When Cd4Hg3Te7 (P1) is calculated with HSEsol, the calculated widest gap near the Fermi level is 0.663 eV and the calculated gap between filled and empty levels is 0.663 eV.
When a Sr₂Cu₂Zn(100) slab (#71) (6.3 Å thick) is calculated with DFT-LDA, the work function is 2.93 eV.
When a Ti₂BN(100) slab (#63) (6.2 Å thick) is calculated with DFT (PBEsol), the work function is 3.78 eV.
When V6PtNi (Pm-3) is calculated with r2SCAN meta-GGA, the density of states within about 0.4 eV of the Fermi level is 1.185 states/eV per atom.
When YRh2Bi2 (Pmmn) is calculated with PET-MAD-S 1.6 (machine-learned potential), the lowest optical phonon at the zone centre (negative if imaginary) is 22.90 cm⁻¹.
When a neutral Zr-on-Hf antisite in HfZr₂MoN₄ (#156) (supercell size: 32 atoms) is calculated with r²SCAN+SOC, the density of states within about 0.4 eV of the Fermi level is 0.503 states/eV per atom.
We ran PET-OMat-S (machine-learned potential) on V₂W (#227) and found that its shear modulus (Hill average) is 84.77 GPa, its Young's modulus (Hill average) is 225.9 GPa, its elastic constant C11 is 338.1 GPa, its elastic constant C12 is 167.9 GPa, its elastic constant C44 is 84.54 GPa and its Poisson's ratio (Hill average) is 0.332.
We ran DFT (PBEsol) on HfLi₂Au₂Hg (#8) and found that its bulk modulus is 70 GPa.
We ran DFT (PBEsol) on Zr incorporated on the Ti sublattice in Ti₂Co₃Al (#65) (1 in every 8 substituted) and found that its substitution energy is 0.65 eV.
When a Hf₂PdSi₂(100) slab (#71) (7.6 Å thick) is calculated with DFT (PBEsol), the density of states within about 0.2 eV of the Fermi level is 0.789 states/eV per atom.
When a neutral vanadium-on-Sn antisite (10-fold site) in ZrV₆Sn₄ (#12) (relative to the pure elements, supercell of 33 atoms) is calculated with DFT (PBEsol) (remark: doubtful: it relaxed to a cell whose proportions differ from the given one's by over 8%), the formation energy is 1.59 eV.
We ran DFT (PBEsol) on a TiNbGe₂Si₂(100) slab (#5) (4.3 Å thick) and found that its work function is 4.40 eV.
We ran HISS on Ni incorporated on the Pt sublattice in L12-ordered Fe₃Pt (1 in every 8 substituted) (remark: doubtful: the cells may be in different spin or electronic states, so their differences needn't come from the stated change) and found that its density of states within about 0.4 eV of the Fermi level is 0.184 states/eV per atom, its spin polarisation near the Fermi level is -14.78 %, its net spin moment of the cell is 77 μB and its largest spin moment on one atom is 3.259 μB.
When S incorporated on the As sublattice in AlB₂PAs₂ (#44) (1 in every 18 substituted) is calculated with HSE06 hybrid DFT, the substitution energy is 1.35 eV.
When Sc₂Ti₂N₃ (#2) is calculated with HSE06 hybrid DFT, the density of states within about 0.4 eV of the Fermi level is 0.283 states/eV per atom.
When Al incorporated on the In sublattice in BaAg₃In₄ (#123) (25% Al-doped) is calculated with r2SCAN meta-GGA, the lattice constant a is 4.619 Å, the lattice constant c is 9.259 Å, the mean distance from the doped site to its 4 nearest neighbours is 2.767 Å and the change in volume per atom is -4.120 %.